DFT results

| Compound | Space group | Case | Method | Remark | Result |
|---|---|---|---|---|---|
| VSi2 | P6222 | H trapped at a vacancy of Si, H next to 2 V and 1 Si, including the vacancy's formation, H taken from H2 gas, removed Si referred to the pure element | r²SCAN | not checked against measurements | solution energy (without zero-point energy) 2.14 eV; solution energy (with zero-point energy) 2.17 eV |
| Mo<sub>2</sub>N | I4<sub>1</sub>/amd, tetragonal | cobalt-for-molybdenum substitution, chemical-potential range limited by precipitation of the pure elements or by vacancies forming spontaneously, without other compounds as competing phases | PBEsol on r2SCAN geometries | not checked against measurements; the host's order may not be its lowest; the perfect host can distort, which makes this less sure; may not be converged with the cell's size | solution energy (Mo-rich, Co from bulk Co) 0.37 eV; solution energy (N-rich, Co from bulk Co) 0.07 eV |
| Bi_i in amorphous Al<sub>2</sub>O<sub>3</sub> | - | charge 0 e, most stable site in each amorphous cell, cell-averaged | r2SCAN+rVV10 on r2SCAN geometries | not checked against measurements; a learned potential made the glass | solution energy (against bulk Bi) 3.33 eV; solution energy (against a free Bi atom) 0.78 eV |
| one additional Zn atom in an sp²-bonded amorphous BN network | - | defect charge +2, E<sub>F</sub> at mid-gap, mean over cells (lowest-energy site in each) | r²SCAN | not checked against measurements; the glass is a bond-switching model; the glass settled further in some cells | solution energy (against bulk Zn) 1.63 eV; solution energy (against a free Zn atom) 0.16 eV |
| Mo_i in amorphous Ru<sub>70</sub>Ta<sub>30</sub> | - | initial guess: largest voids, structure relaxed, mean across sites | RPBE on r2SCAN geometries | not checked against measurements; a learned potential made the glass | solution energy (against bulk Mo) 0.24 eV |
| interstitial La in a-SiN:H with 20 at.% H | - | defect charge +2, E<sub>F</sub> at mid-gap, mean over cells (lowest-energy site in each) | DD-PBE0 on r2SCAN geometries | not checked against measurements; the glass is a bond-switching model; charge or spin leaves the guest in some cells; the guest binds to a flaw of the glass in some cells; this method may prefer other sites | solution energy (against a free La atom) -4.96 eV |
| an extra In atom in amorphous Si3N4 | - | charge +3, Fermi level at mid-gap, mean over cells' lowest sites | PBEsol on r2SCAN geometries | not checked against measurements; a learned potential made the glass; the guest binds to a flaw of the glass in some cells | solution energy (against bulk In) 3.62 eV; solution energy (against a free In atom) 0.90 eV |
| TaSi<sub>2</sub> | P6<sub>2</sub>22, hexagonal | germanium-for-silicon substitution | r²SCAN | not checked against measurements | solution energy (against bulk Ge and bulk Si) 0.51 eV |
| added Zn atom in a-SiCN:H (H content 39 at.%) | - | defect charge +2, E<sub>F</sub> at mid-gap, mean over cells (lowest-energy site in each) | PBEsol on r2SCAN geometries | not checked against measurements; the glass is a bond-switching model; the glass settled further in some cells | solution energy (against bulk Zn) 2.94 eV; solution energy (against a free Zn atom) 1.36 eV |
| TiAl<sub>3</sub> | I4/mmm, tetragonal | indium-for-aluminum substitution, lowest-energy inequivalent site | r²SCAN | not checked against measurements | solution energy (against bulk In and bulk Al) 0.74 eV |
| an extra Al atom in amorphous Zn2SiO4 | - | charge +3, Fermi level at mid-gap, mean over cells' lowest sites | DD-PBE0 on r2SCAN geometries | not checked against measurements; a learned potential made the glass | solution energy (against a free Al atom) -9.96 eV |
| non-crystalline Si<sub>3</sub>N<sub>4</sub> | - | one H2 molecule, lowest-energy interstitial site of one cell, centre 2.68 Å from the nearest pristine host atom, shortest contact with the host H···N 2.50 Å | PBE0-D3(BJ) on r2SCAN+rVV10 geometries | not checked against measurements; a learned potential made the glass; for the intact gas, which may also react with the glass | solution energy (from the free gas, negative if bound) -0.06 eV |
| phosphosilicate glass with one P to eight Si (modelled as Si32P4O74) | - | one H2O molecule, at one cell's lowest site, centred 2.16 Å from the nearest atom of the undisturbed glass, closest contact H to O 1.70 Å | r2SCAN on r2SCAN+rVV10 geometries | not checked against measurements; the glass is a bond-switching model | solution energy (from the free gas, negative if bound) -0.38 eV |
| Al_i in amorphous SiO<sub>2</sub> | - | defect charge +1, E<sub>F</sub> at mid-gap, mean over cells (lowest-energy site in each) | r2SCAN+rVV10 on r2SCAN geometries | not checked against measurements; a learned potential made the glass | solution energy (against bulk Al) 0.49 eV; solution energy (against a free Al atom) -3.24 eV |
| non-crystalline TiO<sub>2</sub> | - | one Ar atom, lowest-energy interstitial site of one cell, centre 2.5 Å from the nearest pristine host atom, shortest contact with the host Ar···O 2.78 Å | r2SCAN+rVV10 | not checked against measurements; a learned potential made the glass | solution energy (from the free gas, negative if bound) 0.38 eV; zero-point correction to the solution energy 0.03 eV |
| CuAl<sub>2</sub> | I4/mcm, tetragonal | iodine trapped by the aluminum vacancy, I adjacent to 4 Cu and 11 Al, including the cost of creating the vacancy, HI as I source with H<sub>2</sub> as by-product, elemental reservoir for the removed Al | RPBE on rescaled r2SCAN geometries | not checked against measurements | solution energy (without zero-point energy) 2.55 eV; solution energy (with zero-point energy from r2SCAN) 2.56 eV |
| Ta<sub>2</sub>C | P-3m1, trigonal | silver-for-tantalum substitution | RPBE on r2SCAN geometries | not checked against measurements | solution energy (against bulk Ag and bulk Ta) 3.88 eV |
| NiAl | Pm-3m, cubic | magnesium-for-aluminum substitution, chemical-potential range limited by precipitation of the pure elements or by vacancies forming spontaneously, without other compounds as competing phases | optB86b-vdW on r2SCAN geometries | not checked against measurements | solution energy (Ni-rich, Mg from bulk Mg) -0.42 eV; solution energy (Al-rich, Mg from bulk Mg) 0.65 eV |
| Ti<sub>2</sub>AlN | P6<sub>3</sub>/mmc, hexagonal | tungsten interstitial | PBEsol on r2SCAN geometries | not checked against measurements; a lower, disordered structure isn't counted | solution energy (against bulk W) 3.89 eV |
| TiSi<sub>2</sub> | Fddd, orthorhombic | tungsten-for-silicon substitution | optB86b-vdW on r2SCAN geometries | not checked against measurements | solution energy (against bulk W and bulk Si) 1.95 eV |
| amorphous SiO2 of low density | - | one NH3 molecule, at one cell's lowest site, centred 2.16 Å from the nearest atom of the undisturbed glass, closest contact N to Si 1.90 Å | rev-vdW-DF2 on r2SCAN+rVV10 geometries | not checked against measurements; the glass is a bond-switching model | solution energy (from the free gas, negative if bound) -0.70 eV |
| Ru | P63/mmc | Ag on Ru's site | optB86b-vdW on r2SCAN geometries | not checked against measurements | solution energy (against bulk Ag) 1.87 eV |
| amorphous hydrogenated silicon carbonitride (a-SiCN:H) containing 21 at.% hydrogen (Si<sub>46</sub>N<sub>32</sub>C<sub>26</sub>H<sub>28</sub> model) | - | one He atom, lowest-energy interstitial site of one cell, centre 2.59 Å from the nearest pristine host atom, shortest contact with the host He···H 2.59 Å | r2SCAN on r2SCAN+rVV10 geometries | not checked against measurements; the glass is a bond-switching model | solution energy (from the free gas, negative if bound) 0.00 eV |
| Ni<sub>3</sub>Si | Pm-3m, cubic | oxygen trapped by the nickel vacancy, O coordinated by 1 Si and 2 Ni, vacancy formation energy included, O referenced to O<sub>2</sub> gas and removed Ni to elemental Ni | r²SCAN | not checked against measurements | solution energy (without zero-point energy) 1.13 eV; solution energy (with zero-point energy) 1.16 eV |